Simulation summary

DFT-r2SCAN run on PtTe5 (P2/m) finished: shortest distance from Pt to its first shell of neighbours = 2.720 Å, longest distance from Pt to its first shell of neighbours = 2.730 Å